Calculated properties

diamond-cubic Ge (Fd-3m), Bi on Ge's site next to Si on Ge's site, at the measured lattice, charge +1, atom: Ge with 3 Ge at 2.44 Å and 1 Bi at 2.69 Å, 2.7 Å from the defect by DFT (r2SCAN) => Bader charge of Ge (ground state) -0.01 e, change in the Bader charge of Ge (from the perfect crystal) -0.01 e